Ag2VPO6 [C2/m] was studied in HSE06, where its d_min(V–first shell) equals 1.609 angstrom and its distance from vanadium to the furthest atom in its first coordination sphere equals 1.676 angstrom.
Within r²SCAN, Bi3SbV4O16 [P2] is found to have a d_min(V–first shell) of 1.667 angstrom and a distance from vanadium to the furthest atom in its first coordination sphere of 1.808 angstrom.
1T''-VTe2 [C2/m] was studied in r2SCAN+D3(BJ), where its d_min(V–first shell) equals 2.541 angstrom and its distance from vanadium to the furthest atom in its first coordination sphere equals 2.784 angstrom.
Within r²SCAN, VWGe4 [C2/m] is found to have a d_min(V–first shell) of 2.656 angstrom and a distance from vanadium to the furthest atom in its first coordination sphere of 2.769 angstrom.
Within PBEsol, VAu4 [C2/m] is found to have a d_min(V–first shell) of 2.819 angstrom and a distance from vanadium to the furthest atom in its first coordination sphere of 2.866 angstrom.
Within r²SCAN, BaV3O8 [C2/m] is found to have a d_min(V–first shell) of 1.664 angstrom and a distance from vanadium to the furthest atom in its first coordination sphere of 1.910 angstrom.
TiV3O8 [Pm] was studied in r²SCAN, where its d_min(V–first shell) equals 1.681 angstrom and its distance from vanadium to the furthest atom in its first coordination sphere equals 1.938 angstrom.